Computed values

compound; space group; case; theory; remark; result
orthorhombic Al6Cu6Y; Immm; (110) slab; r2SCAN meta-GGA; -; surface energy 1.58 J/m²
monoclinic C7Nb10; C2/m; -; the RPA on formation and cohesion (on r2SCAN's orbitals); -; "formation energy by the RPA -0.63 eV per atom; cohesive energy by the RPA 7.65 eV per atom"
CsLu3Cu2Te6; P-3m1; -; r2SCAN+rVV10; -; magnetic moment 0.00 μB per atom
AgAlGeSe4; I-4; -; r2SCAN meta-GGA; -; electronic permittivity by r2SCAN 6.99
orthorhombic CdTeY2; Cmcm; -; r2SCAN meta-GGA; the magnetic order is undecided; "largest atomic moment 0.06 μB; magnetisation 0.02 T; size of the spin polarisation at Fermi level 5 %"
triclinic PSe4Y; P-1; (011) slab; r2SCAN+rVV10; -; surface energy 0.24 J/m²
delafossite CuO2Sm; -; -; HSE06 hybrid DFT; 4f levels left out; "computed least direct gap 3.89 eV; computed band gap with spin-orbit coupling 3.73 eV"
rhombohedral As4CdIn4S; R3m; (11-23) slab; r2SCAN meta-GGA; -; surface energy 0.67 J/m²
ZrTi2C2; R-3m; dilute Ni solute; r2SCAN meta-GGA; -; "heat of solution of Ni -0.13 eV; heat of solution of Ni at saturation 0.75 eV; change of volume by one atom of Ni 5.5 Å³"
Mg2Ti3O8; P63mc; (10-10) surface; r2SCAN+rVV10; "a learned potential puts a cut that couldn't be used 0.15 J/m² lower; the crystal distorts in a learned potential"; "semilocal electron affinity 4.38 eV; semilocal ionisation energy 7.55 eV"
tetragonal As8CoIn7S32; I-4; -; r2SCAN+rVV10; -; "density 3.45 g/cm³; energy above competing phases 107 meV/atom; cohesive energy 3.33 eV/atom"
orthorhombic HgLa3O; Imma; (010) slab; r2SCAN+rVV10; -; surface energy 1.05 J/m²
monoclinic Au2CdGeSe2Te2; C2; -; HSE06 hybrid DFT; -; computed least direct gap 1.86 eV
orthorhombic Ca2Ga3Pd4; Cmce; (150) slab; r2SCAN meta-GGA; -; surface energy 1.09 J/m²
Ti2TaMo2; I4/mmm; -; r2SCAN meta-GGA; -; "density 9.40 g/cm³; energy above competing phases 53 meV/atom; cohesive energy 5.78 eV/atom; states at Fermi level 1.01 per eV per atom"
moganite (SiO2); C2/c; Ge on O's site; r2SCAN, against HSE06's band edges; -; "defect's donor level, below the conduction-band bottom 4.27 eV; defect's acceptor level, above the valence-band top 5.47 eV; defect's deepest level, from the nearer band edge 3.50 eV; peak of the defect's emission 2.77 eV; defect's classical barrier to capture 1.27 eV"